DFT results

With rev-vdW-DF2, we obtain for LaSc₂Ga₃ (space group P4/mmm) (-1.6% biaxial strain in the (001) plane) a volume of 20.6 Å³/atom.
Calculations on TaPt (space group Pmma) (+2% uniaxial strain along [001]) with vdW-DF2 yield a density of states within about 0.2 eV of the Fermi level of 1.011 states/eV per atom, a mean Fermi velocity of 3.418 10⁵ m/s, an energy relative to the unstrained cell of 5.305 meV/atom and a uniaxial stress, positive in tension of 4.545 GPa.
Calculations on Zr3PtAl3Si2 (space group P-62m) with PBEsol yield a bulk modulus of 140 GPa.
With PBEsol, we obtain for La₃Au₃SbP₂H₃ (space group R3) a computed band gap of 0.25 eV.
Calculations on MgAl (space group Cmcm) with PET-OMAD-S (machine-learned potential) yield a formation energy of 0.02 eV/atom.
With HSE06, we obtain for CdSe (cadmium(II) selenide) (space group R3m) (-3% uniaxial strain along [1-100]) (remark: without LO-TO splitting) a highest zone-center phonon frequency of 201 cm-1.
With PBEsol, we obtain for InGaAsBi (space group I2₁2₁2₁) a shear modulus (Hill average) of 21.55 GPa, a Young's modulus (Hill average) of 56.21 GPa, a Poisson's ratio (Hill average) of 0.304, a longitudinal speed of sound in a polycrystal of 3.419 km/s, a transverse speed of sound in a polycrystal of 1.815 km/s and an elastic Debye temperature of 194.9 K.
With AM05, we obtain for CaPdRuSiGe (space group C2221) (remark: doubtful: it includes the strain energy of another functional's geometry) an energy of mixing from CaPdRuGe2 and CaPdRuSi2 in the I-4m2 structure of -4.084 meV/atom.